{"formula": "ScLa₃Sr₃Se₈", "sg": "R3̄m, rhombohedral", "case": "neutral missing lanthanum atom (VLa), 30-atom cell", "xc": "PBEsol", "density of states within about 0.4 eV of the Fermi energy [states/eV per atom]": 0.193}
{"formula": "Al₅RhW₂", "sg": "P4/mmm, tetragonal", "case": "neutral aluminum antisite on the rhodium site (AlRh), 32-atom cell", "xc": "HSE06", "density of states within about 0.4 eV of the Fermi energy [states/eV per atom]": 0.322}